DFT results

[DD-PBE0] O2 as a molecular interstitial in a low-density model of amorphous InGaZnO4 at 5.24 g/cm³, at the edge of a void, where it stays an S = 1 O2 molecule at net charge 0, neither O attached to a metal atom (remark: a learned potential made the glass; not checked against measurements, and a related check on crystals missed; one site in one model; includes a lasting rearrangement of the glass): effective correlation energy U = -0.58 eV
[HISS] N on O's site in amorphous In-Ga-Zn oxide (In:Ga:Zn = 1:2:1), at an O site originally bonded to Ga at 1.85 Å, Zn at 1.94 Å, In at 2.27 Å (remark: a learned potential made the glass; not checked against measurements, and a related check on crystals missed; a single hole may be bound too weakly; one site in one model): effective correlation energy U = 1.47 eV
[DFT (r2SCAN)] Si dangling bond (backed by three Si) near the interface of HfO2/nitrided SiO2 on Si(001), depth 1.1 Å in the Si, upper (001) face against SiO2, interface 1 (remark: one site in one model; the same calculation in HSE06 failed its lab check): effective correlation energy U for defect charge q = 0 = 0.37 eV
[TASK] a Ge vacancy near the interface of SiO2 on Si0.75Ge0.25(001) strained to Si, 0.5 Å into the Si0.75Ge0.25 from interface 1, at a site bonded to 1 Ge + 3 Si (remark: one site in one model; includes a wider rearrangement of the stack; a lower state of another sort isn't counted; the same calculation in HSE06 missed its lab check): effective correlation energy U for defect charge q = -1 = -0.13 eV